Relaxed structures from a DFT study of these cases:
- the C-F pair (interstitial C and F off-centre on a vacant Rh site) in Rh (Fm-3m); 108-site supercell
- interstitial C in Rh (Fm-3m); 108-site supercell
- F off-centre on a vacant Rh site in Rh (Fm-3m); 108-site supercell

They can include metastable forms, forms that only their symmetry keeps from distorting, and reference structures, such as a clean host or a free molecule. Many lattices were held, and may come from another functional. Learned potentials proposed many of the starting structures, and made any amorphous part.

A supercell with interstitial C and F in place of Rh (1 C, 1 F and 107 Rh atoms), relaxed in r2SCAN:
109
Lattice="0 -11.4155 0 -11.4155 0 0 0 0 -11.4155" pbc="T T T"
Rh -9.512 -9.514 -11.414
Rh -5.73 -9.521 -11.406
Rh -1.882 -9.529 -11.398
Rh -3.803 -7.725 -11.41
Rh -9.516 -5.707 -11.414
Rh -9.508 -1.903 -11.412
Rh -11.412 -0.005 -11.412
Rh -7.612 -0.005 -11.413
Rh -3.807 -0.005 -11.405
Rh -11.406 -9.522 -9.51
Rh -7.617 -9.52 -9.507
Rh -3.808 -9.523 -9.492
Rh -9.517 -7.616 -9.515
Rh -5.736 -7.64 -9.484
Rh -1.87 -7.638 -9.503
Rh -11.408 -5.708 -9.501
Rh -7.617 -5.707 -9.499
Rh -9.513 -3.803 -9.51
Rh -5.732 -3.779 -9.487
Rh -1.873 -3.782 -9.489
Rh -11.407 -1.897 -9.505
Rh -7.616 -1.898 -9.509
Rh -3.805 -1.899 -9.501
Rh -9.511 0.001 -9.511
Rh -5.712 -0.002 -9.504
Rh -1.899 0.001 -9.511
Rh -3.801 -5.711 -9.428
Rh -9.512 -9.517 -7.607
Rh -5.713 -9.517 -7.601
Rh -1.899 -9.517 -7.604
Rh -11.408 -7.611 -7.606
Rh -7.622 -7.612 -7.601
Rh -3.803 -7.619 -7.604
Rh -9.508 -5.704 -7.611
Rh -5.722 -5.708 -7.606
Rh -1.889 -5.708 -7.606
Rh -11.407 -3.798 -7.604
Rh -7.616 -3.802 -7.605
Rh -3.805 -3.793 -7.606
Rh -9.511 -1.9 -7.608
Rh -5.711 -1.897 -7.604
Rh -1.9 -1.894 -7.602
Rh -11.413 -0.003 -7.606
Rh -7.613 -0.002 -7.607
Rh -3.803 -0.003 -7.607
Rh -1.902 -11.396 -5.688
Rh -11.406 -9.513 -5.711
Rh -7.613 -9.514 -5.709
Rh -3.809 -9.517 -5.713
Rh -9.517 -7.611 -5.703
Rh -5.699 -7.614 -5.696
Rh -1.895 -7.609 -5.696
Rh -11.412 -5.704 -5.713
Rh -7.612 -5.705 -5.713
Rh -3.807 -5.697 -5.713
Rh -9.511 -3.803 -5.707
Rh -5.712 -3.796 -5.71
Rh -1.899 -3.803 -5.707
Rh -11.413 -1.898 -5.711
Rh -7.613 -1.9 -5.71
Rh -3.803 -1.9 -5.711
Rh -9.51 0.001 -5.707
Rh -5.71 -0.003 -5.711
Rh -9.514 -9.514 -3.807
Rh -5.717 -9.525 -3.817
Rh -1.886 -9.539 -3.831
Rh -11.4 -7.602 -3.813
Rh -7.618 -7.61 -3.809
Rh -3.837 -7.607 -3.843
Rh -9.512 -5.706 -3.806
Rh -5.73 -5.698 -3.813
Rh -1.882 -5.691 -3.822
Rh -11.406 -3.802 -3.814
Rh -7.617 -3.799 -3.813
Rh -3.808 -3.785 -3.815
Rh -9.512 -1.899 -3.809
Rh -5.713 -1.893 -3.809
Rh -1.899 -1.897 -3.809
Rh -11.406 -0.003 -3.806
Rh -7.613 -0.001 -3.806
Rh -3.809 -0.005 -3.809
F -2.115 -7.906 -2.199
Rh -3.803 -5.702 -2.017
Rh -9.517 -11.411 -1.903
Rh -5.699 -11.403 -1.906
Rh -1.895 -11.404 -1.901
Rh -3.837 -9.55 -1.899
Rh -11.4 -9.521 -1.894
Rh -7.618 -9.517 -1.903
Rh -9.531 -7.612 -1.904
Rh -5.724 -7.634 -1.926
Rh -7.62 -5.707 -1.912
Rh 0.001 -5.718 -1.919
Rh -9.517 -3.807 -1.908
Rh -5.736 -3.777 -1.932
Rh -1.87 -3.796 -1.93
Rh -11.408 -1.898 -1.903
Rh -7.622 -1.893 -1.904
Rh -3.803 -1.896 -1.911
Rh -7.62 -7.62 0.001
Rh 0.001 -7.627 -0.01
Rh -5.796 -5.709 -0.001
C -3.775 -5.74 -0.032
Rh -1.788 -5.73 -0.022
Rh -11.408 -3.793 0
Rh -7.617 -3.791 0.001
Rh -3.801 -3.72 -0.003
Rh -5.722 -1.898 0
Rh -1.889 -1.898 0
